Simulation summary

Co$_{4}$Pd$_{4}$Ni (space group I4/mmm, tetragonal) by MACE-MPA-0 (machine-learned potential) (remark: without LO-TO splitting) -> highest-frequency Γ mode without LO–TO splitting 228 cm-1
BaNiO₃ (space group Pm3̄m) by MN15-L -> DOS near E$_{F}$ (about ±0.2 eV) 0.937 states/eV per atom, spin polarization near the Fermi level -76.18 %, maximum spin magnetic moment on a single atom 1.063 Bohr magnetons
Zr$_{2}$C (space group P-3m1, trigonal) by RPA@r²SCAN -> formation energy per atom -0.68 eV per atom
MgHgGe$_{2}$As$_{4}$ (space group I-4, tetragonal) by hybrid DFT (HSE06) -> average volume per atom 24.9 Å³/atom